Computed values

compound & space group & functional & V/N [A^3/atom] \\
\hline
ZrW2MoN4 & P2/m & SevenNet-0 (machine-learned potential) & 10.6 \\